Task: estimate the MACE-MPA-0 (machine-learned potential) result for Ti3NbB4 (Pm) (-1.2% biaxial strain in the (010) plane).
Answer: E_strained − E_unstrained 4.612 meV per atom and average in-plane stress (tensile positive) -5.787 GPa

Task: estimate the PET-OMat-S (machine-learned potential) result for Ruddlesden-Popper Ba2SnO4 ((001) biaxial strain, ε∥ = +3%, ε⊥ = 0).
Answer: E_strained − E_unstrained 19.05 meV per atom and average in-plane stress (tensile positive) 5.448 GPa

Task: estimate the PBEsol result for fcc Sn (-2.4% axial strain in the [111] direction) (remark: doubtful: the k-mesh, or the interpolation on it, may be too coarse).
Answer: E_strained − E_unstrained -2.601 meV per atom and stress along the uniaxial loading direction (positive for tension) 0.553 GPa

Q: What does r²SCAN give for Ga2InBAs4 (Pm) ((001) biaxial strain, ε∥ = +3.6%, ε⊥ = 0)?
A: The E_strained − E_unstrained is 30.38 meV per atom and the average in-plane stress (tensile positive) is 5.694 GPa.

Task: estimate the SevenNet-0 (machine-learned potential) result for Ge2ZrTiO6 (R3m) (+1.2% uniaxial strain along [0001]).
Answer: E_strained − E_unstrained 0.536 meV per atom and stress along the uniaxial loading direction (positive for tension) 1.009 GPa

Task: estimate the SevenNet-l3i5 (machine-learned potential) result for Na3VO4 (I-42m) (+0.8% biaxial strain in the (001) plane).
Answer: E_strained − E_unstrained 0.278 meV per atom and average in-plane stress (tensile positive) 0.351 GPa

Task: estimate the PET-MAD-S 1.6 (machine-learned potential) result for Zn2SeTe (P3m1) (under biaxial strain of -0.5% in the (11-20) plane).
Answer: E_strained − E_unstrained 0.367 meV per atom and average in-plane stress (tensile positive) -0.486 GPa

Task: estimate the LDA result for Hg2MgSTe2 (Imm2) (+2% uniaxial strain along [100]).
Answer: E_strained − E_unstrained 1.560 meV per atom and stress along the uniaxial loading direction (positive for tension) 0.893 GPa

Task: estimate the PET-OMAD-S (machine-learned potential) result for M'-type YTaO4 (uniaxial strain ∥ [001]: +2%, transverse dimensions constant).
Answer: E_strained − E_unstrained 4.445 meV per atom and stress along the uniaxial loading direction (positive for tension) 5.819 GPa

Q: What does PET-OMAD-S (machine-learned potential) give for In5GaN6 (P31m) (+2% axial strain in the [1-100] direction)?
A: The E_strained − E_unstrained is 2.839 meV per atom and the stress along the uniaxial loading direction (positive for tension) is 3.096 GPa.

Q: What does PBEsol give for Ti3VSi4 (Pmmm) (-1.2% axial strain in the [100] direction) (remark: doubtful)?
A: The E_strained − E_unstrained is 0.942 meV per atom.

Q: What does MACE-MPA-0 (machine-learned potential) give for Mg3Zn5O8 (Pm) (-1% uniaxial strain along [001])?
A: The E_strained − E_unstrained is 0.414 meV per atom and the stress along the uniaxial loading direction (positive for tension) is -1.072 GPa.

Q: What does LDA give for tetragonal PbTiO3 (under biaxial strain of -3% in the (001) plane)?
A: The E_strained − E_unstrained is 9.918 meV per atom and the average in-plane stress (tensile positive) is -3.739 GPa.

Task: estimate the rigid-ion Morse (force field) result for tetragonal BaTiO3 (P4mm) (under biaxial strain of -0.75% in the (001) plane) (remark: doubtful).
Answer: E_strained − E_unstrained 0.997 meV per atom and average in-plane stress (tensile positive) -1.663 GPa

Task: estimate the MACE-MPA-0 (machine-learned potential) result for Ni3Cu3Sn2 (Pmm2) (under biaxial strain of +0.5% in the (001) plane).
Answer: E_strained − E_unstrained 0.398 meV per atom and average in-plane stress (tensile positive) 0.933 GPa

Task: estimate the LDA result for anhydrite (CaSO4) (Cmcm) (+1.6% uniaxial strain along [100]).
Answer: E_strained − E_unstrained 1.340 meV per atom and stress along the uniaxial loading direction (positive for tension) 2.058 GPa

Q: What does PET-OMat-S (machine-learned potential) give for a two-dimensional crystal of CdNiTiTe4 (+0.5% in-plane biaxial strain)?
A: The E_strained − E_unstrained is 0.248 meV per atom and the mean in-plane 2D stress (positive = tensile) is 0.439 N/m.

Q: What does CHGNet 0.3.0 (machine-learned potential) give for a two-dimensional crystal of InSe (-0.5% in-plane biaxial strain)?
A: The E_strained − E_unstrained is 0.210 meV per atom and the mean in-plane 2D stress (positive = tensile) is -0.190 N/m.

Q: What does PBEsol give for GeSi3C3Sn (Cm) (+1% uniaxial strain along [100])?
A: The E_strained − E_unstrained is 1.073 meV per atom and the stress along the uniaxial loading direction (positive for tension) is 2.579 GPa.

Task: estimate the PET-MAD-S 1.6 (machine-learned potential) result for TiGeN2O (Cm) (+1.5% shear strain between [001] and [010]).
Answer: E_strained − E_unstrained 0.276 meV per atom and shear stress τ 0.432 GPa

Q: What does PBE give for a sheet of InS (+1.5% uniaxial strain in its plane, at right angles to a shortest lattice vector, other dimensions held)?
A: The E_strained − E_unstrained is 1.265 meV per atom and the 2D uniaxial stress σ (positive in tension) is 0.837 N/m.

Task: estimate the PET-OMAD-S (machine-learned potential) result for a two-dimensional crystal of HfZrSe4 (+2% in-plane biaxial strain).
Answer: E_strained − E_unstrained 6.667 meV per atom and mean in-plane 2D stress (positive = tensile) 1.300 N/m

Q: What does MACE-MPA-0 (machine-learned potential) give for CsCrP2Se7 (C2) (+1% uniaxial strain along [100], other dimensions held)?
A: The E_strained − E_unstrained is 0.429 meV per atom and the stress along the uniaxial loading direction (positive for tension) is 0.434 GPa.

Task: estimate the GFN1-xTB (tight binding) result for CoNiSi4 (R-3m) ((10-10) biaxial strain, ε∥ = +2%, ε⊥ = 0).
Answer: E_strained − E_unstrained 9.193 meV per atom and average in-plane stress (tensile positive) 4.796 GPa